DFT results

Calculations on zinc-blende GaAs (F-43m) with an optimally tuned hybrid with spin-orbit coupling yield a calculated E_gap of 1.25 eV. Measurements on it find a band gap of 1.4 eV (300 K).

With r²SCAN+rVV10, we obtain for lithium chromium telluride (LiCrTe2) (#166) a shear modulus of 27 GPa and a Young modulus of 67 GPa.

Calculations on the (111) surface of Li4Sr2CaSi2N6 (C2/m) with r2SCAN yield a surface energy σ of 0.95 J/m2.

With r2SCAN, we obtain for Ni8IrAl8Si2 (R-3m) a net magnetization of 0.00 Bohr magnetons per atom.

With r2SCAN, we obtain for cobalt telluride (CoTe3) (#204) a bulk modulus K of 55 GPa.

Calculations on the (0001) surface plane of α-LiGaO2 (#166) with r²SCAN+rVV10 yield a valence band maximum below the vacuum level of 4.07 eV.

Calculations on Ni3GeSi5 (#164) with r2SCAN yield a bulk modulus K of 153 GPa.

Calculations on Ag2CdSnSeS3 (#8) with r²SCAN+rVV10 yield a ρ of 5.18 g/cm³, an energy above the convex hull of competing phases of 23 meV atom⁻¹ and a cohesion energy of 3.30 eV/atom.

With r2SCAN, we obtain for the (20-21) surface plane of calcium manganese phosphide (CaMn2P2) (#164) a surface energy σ of 1.04 J/m2.

With r²SCAN+rVV10, we obtain for bismuth oxide (Bi4O7) (#2) a ΔH_f of -1.26 eV/atom.

Calculations on the (100) surface plane of LiHTeO4 (#7) with r²SCAN+D4 (remark: may be polar) yield a surface energy σ of 0.60 J/m2.

With r2SCAN, we obtain for the (151) surface plane of Ti3AlGeSi4 (#63) a surface energy σ of 1.68 J/m2.

Calculations on InSbO4 (#109) with HSE06 yield a calculated E_gap of 2.27 eV.

With the study of doping limits (r²SCAN, against HSE06's band edges), we obtain for chalcopyrite CuAlTe2 an E_F − E_V at the p-type doping limit of -0.30 eV and an upper limit of the Fermi level under n-type doping, measured down from the CBM of 1.31 eV.

Calculations on NaY3GeS3 (#214) with r2SCAN yield a net magnetization of 0.00 Bohr magnetons per atom.

With r2SCAN, we obtain for copper nickel selenide (CuNi2Se6) (#61) a largest site-resolved magnetic moment of 1.16 μB, a saturation magnetic polarisation J_s of 0.00 T, a Fermi-level spin polarization magnitude of 0.00 % and an energy gain of the FM state over the most stable alternative spin configuration of -57 meV per magnetic atom.

Calculations on the (010) surface of TlLu7Ge4O20 (Pc) with r2SCAN yield a surface energy σ of 1.34 J/m2.

With r2SCAN, we obtain for the (001) surface plane of Cr3Os2Ag2 intermetallic (#139) a surface energy σ of 0.90 J/m2.

Calculations on K3Ba70(BO3)24P23 (#12) with r2SCAN yield a V/N of 22.6 Å³ per atom.

With PBEsol, we obtain for Ti3NbC2N2 (#166) a shear modulus of 205 GPa and a Young modulus of 498 GPa.

With r²SCAN+rVV10, we obtain for CuPo (#186) a ρ of 8.43 g/cm³, an energy above the convex hull of competing phases of 218 meV atom⁻¹, a cohesion energy of 3.08 eV/atom and a N(E_F) of 0.61 per eV per atom.

Calculations on the (0001) surface of Hf3Pb2C2 (R-3m) with r2SCAN yield a work function Φ of 4.82 eV.

With r2SCAN, we obtain for the (10-1) surface of Ag2ZnSiO4 (Pc) (remark: may be polar) a surface energy σ of 0.83 J/m2.

Calculations on the (310) surface plane of cadmium zinc fluoride (CdZn2F6) (#60) with r2SCAN yield a surface energy σ of 0.63 J/m2.